Simulation summary

TiNbC2 [R-3m], dilute V solute
functional: r²SCAN
enthalpy of solution of V: -0.76 eV
dissolution energy of vanadium at saturation: 0.46 eV
ΔV per V atom: -4.3 Å3

Zr2TiN [Immm], isolated V impurity
functional: r²SCAN
enthalpy of solution of V: 0.39 eV
dissolution energy of vanadium at saturation: 0.39 eV
ΔV per V atom: -2.6 Å3

Nb5Si3 (pentaniobium trisilicide) [P63/mcm], isolated V impurity
functional: r²SCAN
enthalpy of solution of V: -0.42 eV
dissolution energy of vanadium at saturation: 0.11 eV
ΔV per V atom: -6.2 Å3